compound	space group	theory	density [g/cm³]	mean distance to the nearest neighbour [Å]	lattice constant a [Å]	lattice constant c [Å]	mean distance from the Tl site to its 15 nearest neighbours [Å]
ZnTl2	I4/mcm	GGA-PBEsol	11.00	2.938	7.311	5.355	3.454